Computed values

r²SCAN shifted to the HSE06 gap gives Rb3Sr2SbO6 [C2/m] a refractive index at 589 nm (perpendicular to the ab plane) of 1.80, a refractive index at 589 nm (along a) of 1.81 and a refractive index at 589 nm (along b) of 1.82.
r²SCAN+rVV10 shifted to the HSE06 gap gives BaGeS<sub>2</sub> [P2<sub>1</sub>/c] a refractive index at 589 nm (along b) of 2.65, a refractive index at 589 nm (at 31° from a) of 2.69 and a refractive index at 589 nm (at 22° from c) of 2.76.
r²SCAN shifted to the HSE06 gap gives AgScO<sub>2</sub> [P6<sub>3</sub>/mmc] a refractive index at 589 nm (across c) of 2.31 and a refractive index at 589 nm (along c) of 2.20.
r²SCAN shifted to the HSE06 gap gives GdYO<sub>2</sub>S [P3m1] a refractive index at 589 nm (across c) of 2.22 and a refractive index at 589 nm (along c) of 2.23.
r²SCAN shifted to the HSE06 gap gives La<sub>2</sub>Cu<sub>2</sub>O<sub>5</sub> [P4<sub>2</sub>/m] a refractive index at 589 nm (across c) of 2.19 and a refractive index at 589 nm (along c) of 2.48.
r²SCAN+rVV10 shifted to the HSE06 gap predicts that P3N3Br3F3 [Cmc21] has a refractive index at 589 nm (along a) of 1.74, a refractive index at 589 nm (along b) of 1.73 and a refractive index at 589 nm (along c) of 1.72.
r²SCAN shifted to the HSE06 gap predicts that K2UB2O7 [C2/c] has a refractive index at 589 nm (nearly perpendicular to the bc plane) of 1.68, a refractive index at 589 nm (along b) of 1.74 and a refractive index at 589 nm (at 8° from c) of 1.75.
r²SCAN+rVV10 shifted to the HSE06 gap gives C<sub>10</sub>H<sub>13</sub>ClN<sub>6</sub>O<sub>3</sub> [P-1] a refractive index at 589 nm (nearly perpendicular to the bc plane) of 1.63, a refractive index at 589 nm (at 48° from c) of 1.74 and a refractive index at 589 nm (at 30° from b) of 1.89.
r²SCAN shifted to the HSE06 gap gives AcBeBrF4 [C2/m] a refractive index at 589 nm (along b) of 1.58, a refractive index at 589 nm (at 14° from c) of 1.63 and a refractive index at 589 nm (at 27° from a) of 1.68.
r²SCAN shifted to the HSE06 gap gives Rb<sub>2</sub>Hg<sub>2</sub>TeO<sub>6</sub> [C2/m] a refractive index at 589 nm (at 11° from c) of 1.89, a refractive index at 589 nm (at 11° from a) of 2.05 and a refractive index at 589 nm (along b) of 2.09.
r²SCAN+rVV10 shifted to the HSE06 gap gives AuIn<sub>5</sub>Se<sub>8</sub> [C2] a refractive index at 589 nm (at 45° from a) of 3.11, a refractive index at 589 nm (at 44° from c) of 3.15 and a refractive index at 589 nm (along b) of 3.19.
r²SCAN+U shifted to the HSE06 gap gives Co3(PO4)2·H2O [P21/c] a refractive index at 589 nm (along b) of 1.68, a refractive index at 589 nm (nearly perpendicular to the ab plane) of 1.68 and a refractive index at 589 nm (at 7° from a) of 1.71.
r²SCAN shifted to the HSE06 gap gives Lu<sub>3</sub>AlO<sub>6</sub> [Cmc2<sub>1</sub>] a refractive index at 589 nm (along a) of 1.94, a refractive index at 589 nm (along b) of 1.92 and a refractive index at 589 nm (along c) of 1.94.
r²SCAN+rVV10 shifted to the HSE06 gap gives La<sub>2</sub>S<sub>3</sub> [R-3c] a refractive index at 589 nm (across c) of 2.47 and a refractive index at 589 nm (along c) of 2.42. As measured, La2S3 (phase not stated) has a refractive index of 2.85 (at 589 nm, only one index listed). As measured, La2S3 (γ, Th3P4-defect structure, I-43d) has a refractive index of 2.8 (at 550 nm).
r²SCAN shifted to the HSE06 gap predicts that AlTaO<sub>4</sub> [C2/m] has a refractive index at 589 nm (at 9° from a) of 1.90, a refractive index at 589 nm (along b) of 1.90 and a refractive index at 589 nm (nearly perpendicular to the ab plane) of 1.97.
r²SCAN+rVV10 shifted to the HSE06 gap predicts that Rb3YPu2Se6 [C2/m] has a refractive index at 589 nm (perpendicular to the ab plane) of 2.14, a refractive index at 589 nm (along a) of 2.33 and a refractive index at 589 nm (along b) of 2.37.
r²SCAN+rVV10 shifted to the HSE06 gap predicts that ordered Mg<sub>0.5</sub>Cd<sub>0.5</sub>Te [Amm2] has a refractive index at 589 nm (along a) of 2.74, a refractive index at 589 nm (along b) of 2.73 and a refractive index at 589 nm (along c) of 2.70.
r²SCAN+rVV10 shifted to the HSE06 gap predicts that C<sub>15</sub>H<sub>12</sub>N<sub>4</sub>O [P-1] has a refractive index at 589 nm (at 22° from a) of 1.60, a refractive index at 589 nm (at 9° from c) of 2.05 and a refractive index at 589 nm (at 21° from b) of 2.21.
r²SCAN+rVV10 shifted to the HSE06 gap predicts that K<sub>7</sub>Fe<sub>5</sub>S<sub>10</sub> [C2/c] has a refractive index at 589 nm (along b) of 2.10, a refractive index at 589 nm (along c) of 2.15 and a refractive index at 589 nm (perpendicular to the bc plane) of 2.62.
r²SCAN+U+rVV10 shifted to the HSE06 gap gives KCdMnCl<sub>6</sub> [C2/c] a refractive index at 589 nm (at 25° from a) of 1.56, a refractive index at 589 nm (at 29° from c) of 1.91 and a refractive index at 589 nm (along b) of 2.04.
r²SCAN shifted to the HSE06 gap gives Sr6CdHf(BO3)6 [R-3] a refractive index at 589 nm (across c) of 1.75 and a refractive index at 589 nm (along c) of 1.77.
r²SCAN+rVV10 shifted to the HSE06 gap gives C<sub>21</sub>H<sub>12</sub> [R3c] a refractive index at 589 nm (across c) of 2.31 and a refractive index at 589 nm (along c) of 1.75.
r²SCAN shifted to the HSE06 gap predicts that BaSnO3 [C2/c] has a refractive index at 589 nm (along a) of 1.89, a refractive index at 589 nm (along b) of 1.92 and a refractive index at 589 nm (perpendicular to the ab plane) of 1.93. In experiments on BaSnO3 (cubic perovskite, Pm-3m), the refractive index is 2.2 (single crystal, at 400 nm).
r²SCAN shifted to the HSE06 gap gives Zn<sub>2</sub>SiSe<sub>4</sub> [I-42m] a refractive index at 589 nm (across c) of 2.61 and a refractive index at 589 nm (along c) of 2.60.
r²SCAN+rVV10 shifted to the HSE06 gap gives InI<sub>2</sub>F [Immm] a refractive index at 589 nm (along a) of 2.38, a refractive index at 589 nm (along b) of 1.90 and a refractive index at 589 nm (along c) of 2.38.
r²SCAN+rVV10 shifted to the HSE06 gap predicts that K2Au2PaTe4 [C2/m] has a refractive index at 589 nm (nearly perpendicular to the ab plane) of 2.87, a refractive index at 589 nm (nearly perpendicular to the ac plane) of 3.44 and a refractive index at 589 nm (at 8° from a) of 3.40.
r²SCAN+rVV10 shifted to the HSE06 gap predicts that KAuBrCl<sub>2</sub> [C2/m] has a refractive index at 589 nm (at 12° from c) of 2.30, a refractive index at 589 nm (at 12° from a) of 2.00 and a refractive index at 589 nm (along b) of 4.22.
r²SCAN+rVV10 shifted to the HSE06 gap gives C<sub>10</sub>H<sub>10</sub>Cl<sub>2</sub>N<sub>2</sub>Si [P-1] a refractive index at 589 nm (at 31° from a) of 1.67, a refractive index at 589 nm (at 48° from b) of 1.92 and a refractive index at 589 nm (at 34° from c) of 2.12.
r²SCAN+U shifted to the HSE06 gap gives NiSeO2 [P1] a refractive index at 589 nm (at 42° from c) of 2.23, a refractive index at 589 nm (at 12° from a) of 2.36 and a refractive index at 589 nm (at 37° from b) of 2.47.
r²SCAN+U shifted to the HSE06 gap gives RaCo<sub>2</sub>F<sub>6</sub> [P-31m] a refractive index at 589 nm (across c) of 1.51 and a refractive index at 589 nm (along c) of 1.50.
r²SCAN+rVV10 shifted to the HSE06 gap gives C<sub>10</sub>H<sub>4</sub>O<sub>4</sub>Pb [P-1] a refractive index at 589 nm (at 50° from a) of 1.67, a refractive index at 589 nm (at 6° from b) of 2.03 and a refractive index at 589 nm (at 39° from c) of 2.22.
r²SCAN shifted to the HSE06 gap with spin–orbit coupling predicts that BaBiZnF<sub>7</sub> [P2<sub>1</sub>/c] has a refractive index at 589 nm (at 18° from a) of 1.66, a refractive index at 589 nm (at 21° from c) of 1.68 and a refractive index at 589 nm (along b) of 1.69.